| compound | case | theory | remark | result |
|---|---|---|---|---|
| amorphous ZrSiO4 | one N2 molecule | rev-vdW-DF2 on r²SCAN+rVV10 geometries | not checked against measurements; a learned potential made the glass; in some cells what the saddle joins is unconfirmed, or the barrier is only a lower bound for its path | activation energy for permeation, from the gas phase to the top of the easiest path through the glass (median of 5 cells) 2.32 eV; median diffusion barrier over 5 cells (highest point on the lowest-barrier path through the glass, relative to the lowest-energy site) 2.18 eV |
| amorphous ternary oxide containing gallium and zinc in a mole ratio of 5 to 1 | O atom (bonded to 3 Ga; 2.87 Å from the defect) at an O vacancy holding one H (charge +1; as H on metal; the missing O was bonded to 3 Ga; nearest metals Ga at 1.6 Å, Ga at 2.0 Å, Ga at 3.0 Å, Ga at 3.1 Å and Zn at 3.3 Å) | r2SCAN | such values missed their lab check; a learned potential made the glass; includes a lasting rearrangement of the glass | nuclear quadrupole coupling constant C_Q of ¹⁷O 5.93 MHz; asymmetry parameter η of the electric field gradient tensor 0.57 |
| rock-salt MgO | Hg-on-Mg substitution, -1 charge state, total spin 1/2, nearly octahedral (Oh) symmetry | PBEsol on HSE06 geometries | - | total spin population on the Hg atoms 0.26 electrons; total spin population on the Mg atoms 0.17 electrons; total spin population on the O atoms 0.56 electrons |
| isolated Pb adatom on Ru(0001) | - | RPBE | the same calculation in r2SCAN+rVV10 missed its lab check on barriers | surface migration energy by the hopping mechanism, easiest direction 0.034 eV |